1. gaseous Ge(SiH3)3, name: tris(silyl)germanium: binary-encounter-Bethe (BEB) theory on G0W0 levels//ωB97X-D3(BJ) (remark: not checked against measurements) total electron-impact ionization cross section at 50 eV 18.6 Å², total electron-impact ionization cross section at 70 eV 18.3 Å², total electron-impact ionization cross section at 100 eV 16.7 Å², total electron-impact ionization cross section at 200 eV 12.0 Å², total electron-impact ionization cross section at 500 eV 6.52 Å², total electron-impact ionization cross section at 1000 eV 3.83 Å²
2. gaseous MoEt, name: ethylmolybdenum: binary-encounter-Bethe (BEB) theory on G0W0 levels//ωB97X-D3(BJ) (remark: not checked against measurements) total electron-impact ionization cross section at 50 eV 13.8 Å², total electron-impact ionization cross section at 70 eV 14.0 Å², total electron-impact ionization cross section at 100 eV 13.3 Å², total electron-impact ionization cross section at 200 eV 10.2 Å², total electron-impact ionization cross section at 500 eV 5.87 Å², total electron-impact ionization cross section at 1000 eV 3.53 Å²
3. gaseous AlH(NMe2), name: (dimethylamido)hydridoaluminium: binary-encounter-Bethe (BEB) theory on G0W0 levels//ωB97X-D3(BJ) (remark: not checked against measurements) total electron-impact ionization cross section at 50 eV 12.2 Å², total electron-impact ionization cross section at 70 eV 12.5 Å², total electron-impact ionization cross section at 100 eV 11.9 Å², total electron-impact ionization cross section at 200 eV 9.09 Å², total electron-impact ionization cross section at 500 eV 5.20 Å², total electron-impact ionization cross section at 1000 eV 3.12 Å²
4. gaseous TaO(OMe), name: methoxooxotantalum: binary-encounter-Bethe (BEB) theory on G0W0 levels//ωB97X-D3(BJ) (remark: not checked against measurements; spin-contaminated) total electron-impact ionization cross section at 50 eV 11.2 Å², total electron-impact ionization cross section at 70 eV 11.7 Å², total electron-impact ionization cross section at 100 eV 11.5 Å², total electron-impact ionization cross section at 200 eV 9.28 Å², total electron-impact ionization cross section at 500 eV 5.56 Å², total electron-impact ionization cross section at 1000 eV 3.40 Å²
5. gaseous AlH(NEtMe), name: (ethylmethylamido)hydridoaluminium: binary-encounter-Bethe (BEB) theory on G0W0 levels//ωB97X-D3(BJ) (remark: not checked against measurements) total electron-impact ionization cross section at 50 eV 15.0 Å², total electron-impact ionization cross section at 70 eV 15.4 Å², total electron-impact ionization cross section at 100 eV 14.7 Å², total electron-impact ionization cross section at 200 eV 11.3 Å², total electron-impact ionization cross section at 500 eV 6.47 Å², total electron-impact ionization cross section at 1000 eV 3.89 Å²
6. gaseous Rh(C5Me5)(cod), name: (1,5-cyclooctadiene)(pentamethylcyclopentadienyl)rhodium: binary-encounter-Bethe (BEB) theory on G0W0 levels//ωB97X-D3(BJ) (remark: not checked against measurements) total electron-impact ionization cross section at 50 eV 55.9 Å², total electron-impact ionization cross section at 70 eV 58.2 Å², total electron-impact ionization cross section at 100 eV 56.1 Å², total electron-impact ionization cross section at 200 eV 44.0 Å², total electron-impact ionization cross section at 500 eV 25.6 Å², total electron-impact ionization cross section at 1000 eV 15.4 Å²
7. gaseous Ta(NtBu)(NMe2)3, name: (tert-butylimido)tris(dimethylamido)tantalum: binary-encounter-Bethe (BEB) theory on G0W0 levels//ωB97X-D3(BJ) (remark: not checked against measurements) total electron-impact ionization cross section at 50 eV 44.5 Å², total electron-impact ionization cross section at 70 eV 46.7 Å², total electron-impact ionization cross section at 100 eV 45.2 Å², total electron-impact ionization cross section at 200 eV 35.6 Å², total electron-impact ionization cross section at 500 eV 20.7 Å², total electron-impact ionization cross section at 1000 eV 12.5 Å²
8. gaseous MoCp, name: (cyclopentadienyl)molybdenum: binary-encounter-Bethe (BEB) theory on G0W0 levels//ωB97X-D3(BJ) (remark: not checked against measurements) total electron-impact ionization cross section at 50 eV 19.6 Å², total electron-impact ionization cross section at 70 eV 20.1 Å², total electron-impact ionization cross section at 100 eV 19.1 Å², total electron-impact ionization cross section at 200 eV 14.8 Å², total electron-impact ionization cross section at 500 eV 8.55 Å², total electron-impact ionization cross section at 1000 eV 5.15 Å²
9. gaseous Ru(CO)3(NH3), name: amminetricarbonylruthenium: binary-encounter-Bethe (BEB) theory on G0W0 levels//ωB97X-D3(BJ) (remark: not checked against measurements) total electron-impact ionization cross section at 50 eV 18.3 Å², total electron-impact ionization cross section at 70 eV 19.7 Å², total electron-impact ionization cross section at 100 eV 19.6 Å², total electron-impact ionization cross section at 200 eV 16.3 Å², total electron-impact ionization cross section at 500 eV 9.91 Å², total electron-impact ionization cross section at 1000 eV 6.10 Å²
10. gaseous Te(SiMe3), name: (trimethylsilyl)tellurium: binary-encounter-Bethe (BEB) theory on G0W0 levels//ωB97X-D3(BJ) (remark: not checked against measurements) total electron-impact ionization cross section at 50 eV 18.9 Å², total electron-impact ionization cross section at 70 eV 19.0 Å², total electron-impact ionization cross section at 100 eV 17.7 Å², total electron-impact ionization cross section at 200 eV 13.2 Å², total electron-impact ionization cross section at 500 eV 7.40 Å², total electron-impact ionization cross section at 1000 eV 4.40 Å²
11. gaseous ZrCpF2, name: (cyclopentadienyl)difluorozirconium: binary-encounter-Bethe (BEB) theory on G0W0 levels//ωB97X-D3(BJ) (remark: not checked against measurements) total electron-impact ionization cross section at 50 eV 16.7 Å², total electron-impact ionization cross section at 70 eV 18.0 Å², total electron-impact ionization cross section at 100 eV 18.0 Å², total electron-impact ionization cross section at 200 eV 14.8 Å², total electron-impact ionization cross section at 500 eV 8.97 Å², total electron-impact ionization cross section at 1000 eV 5.51 Å²
12. gaseous Hf(NEtMe), name: (ethylmethylamido)hafnium: binary-encounter-Bethe (BEB) theory on G0W0 levels//ωB97X-D3(BJ) (remark: not checked against measurements) total electron-impact ionization cross section at 50 eV 18.5 Å², total electron-impact ionization cross section at 70 eV 18.7 Å², total electron-impact ionization cross section at 100 eV 17.6 Å², total electron-impact ionization cross section at 200 eV 13.4 Å², total electron-impact ionization cross section at 500 eV 7.67 Å², total electron-impact ionization cross section at 1000 eV 4.61 Å²
13. gaseous Rh(CNMe), name: (methyl isocyanide)rhodium: binary-encounter-Bethe (BEB) theory on G0W0 levels//ωB97X-D3(BJ) (remark: not checked against measurements) total electron-impact ionization cross section at 50 eV 15.4 Å², total electron-impact ionization cross section at 70 eV 15.9 Å², total electron-impact ionization cross section at 100 eV 15.4 Å², total electron-impact ionization cross section at 200 eV 12.3 Å², total electron-impact ionization cross section at 500 eV 7.28 Å², total electron-impact ionization cross section at 1000 eV 4.43 Å²
14. gaseous BH(OtBu), name: (tert-butoxo)hydridoboron: binary-encounter-Bethe (BEB) theory on G0W0 levels//ωB97X-D3(BJ) (remark: not checked against measurements) total electron-impact ionization cross section at 50 eV 14.3 Å², total electron-impact ionization cross section at 70 eV 15.3 Å², total electron-impact ionization cross section at 100 eV 14.9 Å², total electron-impact ionization cross section at 200 eV 11.9 Å², total electron-impact ionization cross section at 500 eV 6.99 Å², total electron-impact ionization cross section at 1000 eV 4.24 Å²
15. gaseous Ru(C2H4)(CO), name: carbonyl(ethylene)ruthenium: binary-encounter-Bethe (BEB) theory on G0W0 levels//ωB97X-D3(BJ) (remark: not checked against measurements; a ground state's spin is unsure) total electron-impact ionization cross section at 50 eV 16.3 Å², total electron-impact ionization cross section at 70 eV 17.1 Å², total electron-impact ionization cross section at 100 eV 16.6 Å², total electron-impact ionization cross section at 200 eV 13.3 Å², total electron-impact ionization cross section at 500 eV 7.89 Å², total electron-impact ionization cross section at 1000 eV 4.80 Å²
16. gaseous Pt(OH)(Me-amd), name: (N,N'-dimethylacetamidinato)(hydroxo)platinum: binary-encounter-Bethe (BEB) theory on G0W0 levels//ωB97X-D3(BJ) (remark: not checked against measurements) total electron-impact ionization cross section at 50 eV 24.3 Å², total electron-impact ionization cross section at 70 eV 25.7 Å², total electron-impact ionization cross section at 100 eV 25.2 Å², total electron-impact ionization cross section at 200 eV 20.3 Å², total electron-impact ionization cross section at 500 eV 12.1 Å², total electron-impact ionization cross section at 1000 eV 7.35 Å²
17. gaseous HfCpBr, name: bromo(cyclopentadienyl)hafnium: binary-encounter-Bethe (BEB) theory on G0W0 levels//ωB97X-D3(BJ) (remark: not checked against measurements; a ground state's spin is unsure; spin-contaminated) total electron-impact ionization cross section at 50 eV 21.6 Å², total electron-impact ionization cross section at 70 eV 22.0 Å², total electron-impact ionization cross section at 100 eV 20.7 Å², total electron-impact ionization cross section at 200 eV 15.8 Å², total electron-impact ionization cross section at 500 eV 9.05 Å², total electron-impact ionization cross section at 1000 eV 5.43 Å²
18. gaseous GaMe(NHMe), name: methyl(methylamido)gallium: binary-encounter-Bethe (BEB) theory on G0W0 levels//ωB97X-D3(BJ) (remark: not checked against measurements) total electron-impact ionization cross section at 50 eV 12.0 Å², total electron-impact ionization cross section at 70 eV 12.6 Å², total electron-impact ionization cross section at 100 eV 12.2 Å², total electron-impact ionization cross section at 200 eV 9.81 Å², total electron-impact ionization cross section at 500 eV 5.97 Å², total electron-impact ionization cross section at 1000 eV 3.72 Å²
19. gaseous Si(NH2)(NMe2)2, name: amidobis(dimethylamido)silicon: binary-encounter-Bethe (BEB) theory on G0W0 levels//ωB97X-D3(BJ) (remark: not checked against measurements) total electron-impact ionization cross section at 50 eV 22.9 Å², total electron-impact ionization cross section at 70 eV 24.0 Å², total electron-impact ionization cross section at 100 eV 23.2 Å², total electron-impact ionization cross section at 200 eV 18.2 Å², total electron-impact ionization cross section at 500 eV 10.6 Å², total electron-impact ionization cross section at 1000 eV 6.37 Å²
20. gaseous MoO(OMe), name: methoxooxomolybdenum: binary-encounter-Bethe (BEB) theory on G0W0 levels//ωB97X-D3(BJ) (remark: not checked against measurements) total electron-impact ionization cross section at 50 eV 11.0 Å², total electron-impact ionization cross section at 70 eV 11.8 Å², total electron-impact ionization cross section at 100 eV 11.7 Å², total electron-impact ionization cross section at 200 eV 9.59 Å², total electron-impact ionization cross section at 500 eV 5.81 Å², total electron-impact ionization cross section at 1000 eV 3.57 Å²
21. gaseous CoH(iPr-amd), name: (N,N'-diisopropylacetamidinato)hydridocobalt: binary-encounter-Bethe (BEB) theory on G0W0 levels//ωB97X-D3(BJ) (remark: not checked against measurements) total electron-impact ionization cross section at 50 eV 28.1 Å², total electron-impact ionization cross section at 70 eV 30.1 Å², total electron-impact ionization cross section at 100 eV 29.8 Å², total electron-impact ionization cross section at 200 eV 24.5 Å², total electron-impact ionization cross section at 500 eV 14.8 Å², total electron-impact ionization cross section at 1000 eV 9.13 Å²
22. gaseous Ru(CO)2(N2), name: dicarbonyl(dinitrogen)ruthenium: binary-encounter-Bethe (BEB) theory on G0W0 levels//ωB97X-D3(BJ) (remark: not checked against measurements) total electron-impact ionization cross section at 50 eV 15.0 Å², total electron-impact ionization cross section at 70 eV 16.2 Å², total electron-impact ionization cross section at 100 eV 16.1 Å², total electron-impact ionization cross section at 200 eV 13.4 Å², total electron-impact ionization cross section at 500 eV 8.21 Å², total electron-impact ionization cross section at 1000 eV 5.06 Å²
23. gaseous RhCp(vtms)(CO), name: carbonyl(cyclopentadienyl)(vinyltrimethylsilane)rhodium: binary-encounter-Bethe (BEB) theory on G0W0 levels//ωB97X-D3(BJ) (remark: not checked against measurements) total electron-impact ionization cross section at 50 eV 38.9 Å², total electron-impact ionization cross section at 70 eV 40.9 Å², total electron-impact ionization cross section at 100 eV 39.6 Å², total electron-impact ionization cross section at 200 eV 31.3 Å², total electron-impact ionization cross section at 500 eV 18.4 Å², total electron-impact ionization cross section at 1000 eV 11.1 Å²
24. gaseous SiH, name: silylidyne radical: binary-encounter-Bethe (BEB) theory on G0W0 levels//ωB97X-D3(BJ) (remark: not checked against measurements) total electron-impact ionization cross section at 50 eV 4.90 Å², total electron-impact ionization cross section at 70 eV 4.66 Å², total electron-impact ionization cross section at 100 eV 4.14 Å², total electron-impact ionization cross section at 200 eV 2.89 Å², total electron-impact ionization cross section at 500 eV 1.54 Å², total electron-impact ionization cross section at 1000 eV 0.896 Å²
25. gaseous TaO(NH2), name: amidooxotantalum: binary-encounter-Bethe (BEB) theory on G0W0 levels//ωB97X-D3(BJ) (remark: not checked against measurements; spin-contaminated) total electron-impact ionization cross section at 50 eV 9.72 Å², total electron-impact ionization cross section at 70 eV 10.1 Å², total electron-impact ionization cross section at 100 eV 9.73 Å², total electron-impact ionization cross section at 200 eV 7.74 Å², total electron-impact ionization cross section at 500 eV 4.59 Å², total electron-impact ionization cross section at 1000 eV 2.80 Å²
26. gaseous FeBr(CO)2, name: bromodicarbonyliron: binary-encounter-Bethe (BEB) theory on G0W0 levels//ωB97X-D3(BJ) (remark: not checked against measurements; a ground state's spin is unsure) total electron-impact ionization cross section at 50 eV 12.8 Å², total electron-impact ionization cross section at 70 eV 13.9 Å², total electron-impact ionization cross section at 100 eV 13.9 Å², total electron-impact ionization cross section at 200 eV 11.7 Å², total electron-impact ionization cross section at 500 eV 7.36 Å², total electron-impact ionization cross section at 1000 eV 4.60 Å²
27. gaseous WCpH2, name: (cyclopentadienyl)dihydridotungsten: binary-encounter-Bethe (BEB) theory on G0W0 levels//ωB97X-D3(BJ) (remark: not checked against measurements; a ground state's spin is unsure) total electron-impact ionization cross section at 50 eV 18.4 Å², total electron-impact ionization cross section at 70 eV 18.9 Å², total electron-impact ionization cross section at 100 eV 18.1 Å², total electron-impact ionization cross section at 200 eV 14.0 Å², total electron-impact ionization cross section at 500 eV 8.12 Å², total electron-impact ionization cross section at 1000 eV 4.90 Å²
28. gaseous Ru(MeCp)(NH2), name: amido(methylcyclopentadienyl)ruthenium: binary-encounter-Bethe (BEB) theory on G0W0 levels//ωB97X-D3(BJ) (remark: not checked against measurements) total electron-impact ionization cross section at 50 eV 25.2 Å², total electron-impact ionization cross section at 70 eV 26.2 Å², total electron-impact ionization cross section at 100 eV 25.3 Å², total electron-impact ionization cross section at 200 eV 20.0 Å², total electron-impact ionization cross section at 500 eV 11.7 Å², total electron-impact ionization cross section at 1000 eV 7.08 Å²
29. gaseous MoCl3(PMe3), name: trichloro(trimethylphosphine)molybdenum: binary-encounter-Bethe (BEB) theory on G0W0 levels//ωB97X-D3(BJ) (remark: not checked against measurements; a ground state's spin is unsure) total electron-impact ionization cross section at 50 eV 28.9 Å², total electron-impact ionization cross section at 70 eV 29.9 Å², total electron-impact ionization cross section at 100 eV 28.5 Å², total electron-impact ionization cross section at 200 eV 22.0 Å², total electron-impact ionization cross section at 500 eV 12.6 Å², total electron-impact ionization cross section at 1000 eV 7.55 Å²
30. gaseous Hf(NH2), name: amidohafnium: binary-encounter-Bethe (BEB) theory on G0W0 levels//ωB97X-D3(BJ) (remark: not checked against measurements) total electron-impact ionization cross section at 50 eV 10.2 Å², total electron-impact ionization cross section at 70 eV 9.93 Å², total electron-impact ionization cross section at 100 eV 9.14 Å², total electron-impact ionization cross section at 200 eV 6.82 Å², total electron-impact ionization cross section at 500 eV 3.86 Å², total electron-impact ionization cross section at 1000 eV 2.31 Å²
31. gaseous FeMe, name: methyliron: binary-encounter-Bethe (BEB) theory on G0W0 levels//ωB97X-D3(BJ) (remark: not checked against measurements) total electron-impact ionization cross section at 50 eV 7.71 Å², total electron-impact ionization cross section at 70 eV 8.14 Å², total electron-impact ionization cross section at 100 eV 8.08 Å², total electron-impact ionization cross section at 200 eV 6.82 Å², total electron-impact ionization cross section at 500 eV 4.32 Å², total electron-impact ionization cross section at 1000 eV 2.72 Å²
32. gaseous HfI(NMe2)2, name: bis(dimethylamido)iodohafnium: binary-encounter-Bethe (BEB) theory on G0W0 levels//ωB97X-D3(BJ) (remark: not checked against measurements) total electron-impact ionization cross section at 50 eV 27.6 Å², total electron-impact ionization cross section at 70 eV 28.3 Å², total electron-impact ionization cross section at 100 eV 26.8 Å², total electron-impact ionization cross section at 200 eV 20.6 Å², total electron-impact ionization cross section at 500 eV 11.8 Å², total electron-impact ionization cross section at 1000 eV 7.12 Å²